DFT results

We ran HSE06 on Ni6AgIn4Bi (Imm2) and found that its density of states within about 0.4 eV of the Fermi level is 0.350 states/eV per atom.
When a neutral interstitial B atom (Bᵢ) in La₂AgSi₂ (P4/mbm) (30-atom supercell) is calculated with r2SCAN+SOC, the density of states within about 0.4 eV of the Fermi level is 0.489 states/eV per atom.